[DFT (r2SCAN)] Rb2KNa3As2 (Pn-3m): net magnetic moment μ = 0.00 μ_B/atom